DFT results

Compound & Symmetry & Case & Method & Remark & Result & experimental value \\
\hline
ordered MgSe$_{0.4}$Te$_{0.6}$ & R3m & - & r²SCAN & - & hole mass (harmonic mean over directions) 0.557 m_e & - \\
YScTaNbO$_{8}$ & P2 & - & r²SCAN & - & lattice constant a 4.985 Å; lattice constant b 5.658 Å; lattice constant c 5.183 Å; density 6.094 g/cm³; mean distance to the nearest neighbour 1.960 Å; β of the conventional cell 93.28 ° & - \\
Hf$_{3}$V$_{2}$N$_{5}$ & R-3m & - & MACE-MPA-0 (machine-learned potential) & - & volume 10.5 Å³/atom & - \\
ordered Sn$_{0.5}$GeSi$_{1.5}$N$_{4}$ & Pm & +2.4% biaxial strain in the (010) plane & GGA-PBE & - & lattice constant a 8.050 Å; lattice constant b 3.045 Å; lattice constant c 8.188 Å; density 4.311 g/cm³; mean distance to the nearest neighbour 1.811 Å; shortest distance from Sn to its first shell of neighbours 1.988 Å & - \\
ordered In$_{0.5}$Ga$_{0.5}$P & P3m1 & - & MACE-MPA-0 (machine-learned potential) & - & volume 23.8 Å³/atom & - \\
BaSnBr4 & P4/nmm & on the lattice of PbSnBr4 & rVV10 & - & hole mass (harmonic mean over directions) 0.952 m_e & - \\
LiMnSeTe & Cm & - & LDA & - & net moment 0.00 μB/atom & - \\
ordered In$_{0.75}$Ga$_{0.25}$Se & P3m1 & - & PBE+D3(BJ) & - & calculated band gap 0.32 eV & - \\
ordered Sn$_{0.0625}$Ge$_{0.0625}$Si$_{0.875}$ & P-42m & - & PBE0@PBE & - & calculated band gap 1.45 eV & - \\
ordered In$_{0.5}$Ga$_{0.5}$As & Pmn2$_{1}$ & on the lattice of InGaP2 & GGA-PBEsol & - & hole mass (harmonic mean over directions) 0.090 m_e & - \\
ZrCr3B2 & P6/mmm & - & PET-OMat-S (machine-learned potential) & - & bulk modulus 232 GPa & - \\
MoZrTaSe6 & - & sheet & WC & - & calculated band gap 0.00 eV & - \\
ordered PbSe$_{0.75}$Te$_{0.25}$ & C2/m & - & PET-MAD-S 1.6 (machine-learned potential) & - & volume 31.0 Å³/atom & - \\
LiScCoH$_{5}$ & P4/nmm & +3% biaxial strain in the (001) plane, other dimensions held & HSE & doubtful: the step to a band edge, which was taken from another method's bands, may not hold here & calculated band gap 1.24 eV & - \\
Hg$_{4}$SnSe$_{4}$Te & R3m & - & PET-OMat-S (machine-learned potential) & without LO-TO splitting & top optical phonon 144 cm-1 & - \\
ordered Ge$_{0.5}$Sn$_{0.5}$SSe & - & 2D sheet, +2.4% uniaxial strain along a shortest lattice vector, other dimensions held & GGA-PBEsol & - & electron affinity 5.66 eV & - \\
Mg$_{2}$SiSe$_{6}$S & - & 2D sheet & vdW-DF & - & hole mass (harmonic mean over directions) 0.600 m_e & - \\
PbSiC$_{2}$ & R3m & - & GGA-PBE & - & shear modulus (Hill average) 91.61 GPa; Young's modulus (Hill average) 223.4 GPa; elastic constant C11 265.5 GPa; elastic constant C12 68.68 GPa; elastic constant C13 51.94 GPa & - \\
NaCrWS$_{4}$ & P2/m & - & GGA-PBEsol & - & energy of formation -0.81 eV/atom & - \\
LiSbSe$_{2}$ & Cm & -1.5% biaxial strain in the (001) plane & LDA & - & volume 21.8 Å³/atom & - \\
B2NAs & C2/m & - & rev-vdW-DF2 & - & density 4.186 g/cm³; mean distance to the nearest neighbour 1.635 Å; lattice constant a 12.98 Å; lattice constant b 2.630 Å; lattice constant c 5.364 Å; β of the conventional cell 106.8 ° & - \\
Na3ScCl6 & P21/c & - & GGA-PBE & - & shortest distance from Cl to its first shell of neighbours 2.489 Å; longest distance from Cl to its first shell of neighbours 3.070 Å & - \\
Al$_{2}$O$_{3}$ & R3m & +1.6% uniaxial strain along [0001] & GGA-PBE & - & static permittivity 17.0 & unstrained Al2O3 (phase not stated): static permittivity 9.4 (ceramic, 293 K) \\
Ga$_{2}$AlBAs$_{4}$ & Pm & +0.75% uniaxial strain along [100] & GGA-PBE & - & volume 21.2 Å³/atom & - \\
LaY$_{2}$ScO$_{6}$ & P3m1 & - & revPBE & - & mean electron mass 1.36 m_e & - \\
ZrSi$_{4}$C$_{5}$ & I-4 & - & AM05 & - & hole mass (harmonic mean over directions) 1.299 m_e & - \\
MnCoNi$_{2}$ & C2/m & - & LDA & - & net moment 0.18 μB/atom & - \\
wurtzite AlAs & - & -3.6% uniaxial strain along [11-20], other dimensions held & PW91 & - & calculated smallest direct gap 1.919 eV & unstrained AlAs (zincblende, F-43m): smallest direct gap 3.14 eV (300 K, transmission) \\
Rb$_{2}$BiNbO$_{6}$ & Fm-3m & - & GGA-PBEsol & - & bulk modulus 142 GPa & - \\
ordered Si$_{3.5}$Ge$_{0.5}$C$_{3}$ & R3m & at 2 GPa & GFN1-xTB (tight binding) & - & volume 12.8 Å³/atom & - \\
zincblende CdTe & - & +1.6% uniaxial strain along [001], other dimensions held & Stillinger-Weber (force field) & - & energy relative to the unstrained cell 1.207 meV/atom; uniaxial stress, positive in tension 0.697 GPa & - \\
Ga2S3 & Imm2 & at 6 GPa & LDA & - & static permittivity 10.5 & Ga2S3 (γ, F-43m) at ambient pressure: static permittivity 7.5 (298 K, infrared reflectivity) \\